DFT results

- Al$_2$Ag$_2$SeS$_3$ (space group C2): DFT (LDA) average electron effective mass 0.18 mₑ
- Ge$_3$Si (space group P6$_3$mc), (10$\bar{1}$0) surface, d$_{slab}$ = 3.5 Å, hydrogen termination: DFT-PBE slab thickness between the outermost non-H nuclei 2.261 Å, shortest distance between non-H atoms 2.414 Å
- MoWSi$_4$ (space group Cmmm), (010) surface, 11.7 Å thick film: DFT-PBEsol electron work function 4.50 eV
- In$_2$SeS (space group P3m1), ultrathin sheet, 3 monolayers: HSE06@PBE (remark: doubtful) VBM depth below vacuum 6.19 eV
- NbAlCSi (space group R3m): vdW-DF-cx mean density of states in a window of roughly ±0.4 eV centred on E$_F$ 0.291 states/eV per atom
- TiAgSc$_2$N$_4$ (space group P$\bar{6}$m2), point defect Ti$_{Ag}$[0], 32-atom supercell: DFT-PBEsol average nearest-neighbor outward relaxation at the defect site -0.225 Å, largest atomic shift in the host crystal 0.230 Å
- SnPbI$_6$ (space group R3), ultrathin sheet, 2 monolayers: HSE03 theoretical smallest valence-to-conduction band gap at the same k-point 1.280 eV
- Ti$_4$PbCaBa$_2$O$_{12}$ (space group I4/mmm): r²SCAN+rVV10 (remark: doubtful: it includes the strain energy of another functional's geometry) ΔE$_{mix}$ vs. P4/mmm BaCaTi$_2$O$_6$ and P4/mmm BaPbTi$_2$O$_6$ 1.807 meV atom⁻¹
- NbTaPdS$_6$ (space group Cm): DFT-PBE mean density of states in a window of roughly ±0.2 eV centred on E$_F$ 0.153 states/eV per atom
- AlIn$_2$Sc$_2$N$_5$ (space group Imm2), point defect V$_{Sc}$[0] (site 2 of 2), 30-atom supercell: DFT-PBEsol (remark: doubtful) total magnetic moment per cell 0.948 Bohr magnetons
- spinel Al$_2$MgSe$_4$: DFT-HSE06 theoretical bandgap energy 2.62 eV
- Na2K2HCl3 (space group I4/mmm): DFT-PBEsol V/N 25.0 Å³/atom
- TaLaBa$_2$O$_6$ (space group Pm), point defect La$_{Ba}$[0], 30-atom supercell: DFT-PBEsol theoretical widest gap in the density of states around E$_F$ 2.475 eV, theoretical highest occupied to lowest unoccupied eigenvalue gap 0.000 eV
- double perovskite WCoBa$_2$O$_6$, point defect Co$_{i}$[0], 30-atom supercell: r²SCAN+rVV10 (remark: doubtful) mean density of states in a window of roughly ±0.4 eV centred on E$_F$ 0.133 states/eV per atom, spin polarisation of the electronic states near the Fermi level -85.26 %
- Li2GaAlO4 (space group C2/m), (010) surface, 5.8 Å film: DFT (LDA) electron affinity 3.52 eV
- GaScIn$_2$O$_6$ (space group R3): DFT-r2SCAN average electron effective mass 0.31 mₑ